Calculated properties

NaLuTi2O6 [Amm2, #38], under an applied pressure of 5 GPa / PBE / hole mass (harmonic mean over directions): 1.491 m_e